| crystal | space group | system | theory | remark | result |
|---|---|---|---|---|---|
| zincblende GaAs | - | (H$_{\mathrm{i}}$ + O$_{\mathrm{As}}$) complex, overall spin moment 1 μB when the defect charge is +1, 0 μB when it is 0, metastable arrangement when it is 0 | r²SCAN | one charge is never the lowest (negative U); it has rearranged away from the named sites; one vibration describes it poorly; from an extrapolated curve; such values missed their lab check | electron–phonon coupling strength (Huang–Rhys factor) in charge state +1, from the geometry of charge state 0 57 |
| monoclinic Ga$_2$O$_3$ | - | S$_{\mathrm{O}}$ center, oxygen site having 3 gallium neighbours, mean distance 1.91 Å, excess of spin-up over spin-down worth 0 μB at charge +4 and 1 μB at charge +3, charge +4 relaxed to a metastable form | HSE | it has rearranged away from the named sites; the same atoms are lower as another defect; a lower electronic state was found; one charge is never the lowest (negative U); one vibration describes it poorly; such values missed their lab check | electron–phonon coupling strength (Huang–Rhys factor) in charge state +4, from the geometry of charge state +3 45; effective mode energy in charge state +4, one-dimensional +4/+3 configuration coordinate 67 meV; effective mode energy in charge state +3, one-dimensional +4/+3 configuration coordinate 29 meV |
| α-quartz SiO$_2$ | P3$_2$21, No. 154 | (Sn$_{\mathrm{Si}}$ + Ge$_{\mathrm{Si}}$) complex, spin state with total moment 0 μB for defect charge 0 and 1 μB for defect charge -1 | HISS | the same atoms are lower as another defect; one vibration describes it poorly; such values missed their lab check | electron–phonon coupling strength (Huang–Rhys factor) in charge state 0, from the geometry of charge state -1 91; effective mode energy in charge state 0, one-dimensional 0/-1 configuration coordinate 22 meV; electron–phonon coupling strength (Huang–Rhys factor) in charge state -1, from the geometry of charge state 0 53; effective mode energy in charge state -1, one-dimensional 0/-1 configuration coordinate 28 meV; spectral width of the emission at T = 0 K (h⁺ capture, initial q = -1) 0.66 eV |
| cubic Y$_2$O$_3$ | - | Zn$_{\mathrm{Y}}$ center, Y site surrounded by 6 O atoms averaging 2.28 Å away, m$_{tot}$(q = -1) = 0 μB, m$_{tot}$(q = -2) = 1 μB | HISS | it has rearranged away from the named sites; one charge is never the lowest (negative U); one vibration describes it poorly; from an extrapolated curve; such values missed their lab check | electron–phonon coupling strength (Huang–Rhys factor) in charge state -2, from the geometry of charge state -1 66 |
| zincblende InP | - | P$_{\mathrm{i}}$ center, spin state with total moment 0 μB for defect charge +3 and 1 μB for defect charge +2 | r²SCAN | one charge is never the lowest (negative U); one vibration describes it poorly; such values missed their lab check | electron–phonon coupling strength (Huang–Rhys factor) in charge state +3, from the geometry of charge state +2 26; effective mode energy in charge state +3, one-dimensional +3/+2 configuration coordinate 20 meV; electron–phonon coupling strength (Huang–Rhys factor) in charge state +2, from the geometry of charge state +3 41; effective mode energy in charge state +2, one-dimensional +3/+2 configuration coordinate 16 meV; emission FWHM at 0 K for electron capture in charge state +3 0.18 eV |
| monoclinic ZrO$_2$ | - | O$_{\mathrm{i}}$ center, spin state with total moment 0 μB for defect charge 0 and 1 μB for defect charge -1 | DD-r2SCAN | a lower electronic state was found; one charge is never the lowest (negative U); one vibration describes it poorly; from an extrapolated curve; such values missed their lab check | electron–phonon coupling strength (Huang–Rhys factor) in charge state -1, from the geometry of charge state 0 130 |
| wurtzite ZnO | P6$_3$mc, No. 186 | As$_{\mathrm{O}}$ center, overall spin moment 0 μB when the defect charge is +5, 1 μB when it is +4, metastable arrangement when it is +5 | r²SCAN | it has rearranged away from the named sites; one charge is never the lowest (negative U); the same atoms are lower as another defect; an unsure charge correction; one vibration describes it poorly; from an extrapolated curve; such values missed their lab check | electron–phonon coupling strength (Huang–Rhys factor) in charge state +5, from the geometry of charge state +4 48; electron–phonon coupling strength (Huang–Rhys factor) in charge state +4, from the geometry of charge state +5 86 |
| InGaZnO4 | P2/m | interstitial O next to interstitial O, with its cations ordered, net spin 0 μB at charge +2 and 1 μB at charge +1, in a metastable form at charge +2 | HISS | a lower electronic state was found; one charge is never the lowest (negative U); the pair isn't bound at some charges; one vibration describes it poorly; from an extrapolated curve; such values missed their lab check | electron–phonon coupling strength (Huang–Rhys factor) in charge state +1, from the geometry of charge state +2 120 |